Simulation summary

Crystal & Space group & System & Method & Remark & Result \\
\hline
HfS$_2$Se$_2$Ti & - & two-dimensional crystal, +1.5% uniaxial strain along the shortest lattice vector & HSE06 hybrid DFT & - & calculated minimum direct energy gap 0.958 eV \\
half-Heusler TaFeSb & F-43m & - & MACE-MPA-0+D3(BJ) (machine-learned potential) & - & lowest q = 0 optical phonon frequency ν$_{opt}$ (minus sign if imaginary) 131.3 cm^-1 \\
Ba$_2$Cu$_3$LaO$_6$ & P4/mmm & - & GGA-PBEsol & doubtful & density of states within about 0.4 eV of the Fermi energy 0.273 states/eV per atom \\
S$_4$WZr & P$\bar{6}$m2 & - & GFN1-xTB (tight binding) & doubtful: it relaxed to a cell whose proportions differ from the given one's by over 8% & elastic modulus C$_{33}$ 78.66 GPa; elastic modulus C$_{44}$ 9.02 GPa \\
MoFe2B4 & Immm & -1.5% uniaxial strain along [001] & GGA-PBEsol & - & d$_{max}$ from Mo to its first coordination shell 2.433 Å; mean lateral strain ε$_{lat}$ 0.406 % \\
BeZn3S4 & P3m1 & - & DFT-LDA & - & average electron effective mass 0.21 m_e \\
ordered KCl$_{0.5}$Br$_{0.5}$ & Cm & - & r2SCAN meta-GGA & - & ΔE vs. C2/m order -0.794 meV/atom \\
Ba$_3$HfO$_9$Ti$_2$ & Pmm2 & -0.8% (001) biaxial strain & GGA-PBE & - & E$_{strain}$ 1.845 meV/atom; avg. in-plane stress (+ = tension) -2.504 GPa \\
Fe2CoPd2Ni & Amm2 & +3% uniaxial strain along [010] & GGA-PBEsol & - & net magnetization 1.50 μB/atom \\
Ti3VC2N2 & Cm & - & r²SCAN+rVV10 & - & density of states within about 0.2 eV of the Fermi energy 0.404 states/eV per atom \\
SiO2 & I41/amd & - & GGA-PBE & - & structural energy difference relative to the C2/c form 202.1 meV/atom \\
ordered AlP$_{0.5}$As$_{0.5}$ & Cm & - & PBE+D3(BJ) & - & harmonic average of the effective mass of holes over crystal directions 0.337 m_e \\
IrSe2 & P-3m1 & -1.2% biaxial strain in the (0001) plane & SCAN & doubtful: it includes the strain energy of another functional's geometry & E$_{strain}$ 3.856 meV/atom \\
Pd2SeTe & P-6m2 & -2% biaxial strain in the (0001) plane & DFT-LDA & - & density of states within about 0.2 eV of the Fermi energy 0.538 states/eV per atom \\
LiS$_2$Sb & C2/c & - & rSCAN & doubtful: it includes the strain energy of another functional's geometry & structural energy difference relative to the P$\bar{3}$m1 form -69.52 meV/atom \\
B$_2$NP & P$\bar{4}$m2 & - & GGA-PBEsol & - & incompressibility 227 GPa \\